| crystal | space group | system | functional | remark | valence band maximum below the vacuum level [eV] |
|---|---|---|---|---|---|
| Al5P4Sb(100) slab | I-4 | 8.8 Å film | r²SCAN+rVV10 | - | 4.89 |
| Zn2SnSiAs4(100) slab | I-42m | 14.2 Å film | HISS | - | 5.73 |
| LiLaAg2P2 | - | (10-10)-oriented film, about 15 Å thick (on the ordered crystal's own axes) | AM05 | - | 4.36 |
| In4GaP4Sb(100) slab | Imm2 | 8.4 Å film | HSE12s+SOC | - | 4.94 |
| Ba3MoO6(010) slab | C2/m | 12.1 Å film | HSE | doubtful: the cells may differ in a second way, such as a distortion that only some of them made, so their differences needn't come from the stated change | 5.42 |
| InGaB2As4(010) slab | P1 | 7.4 Å film | GGA-PBEsol | - | 5.05 |
| Sc4TiO4Se4(110) slab | C2/m | 10.1 Å film | HSEsol | - | 6.10 |
| CaInO2Cl | C2/m | (100) surface, 10.8 Å film | r²SCAN | - | 6.64 |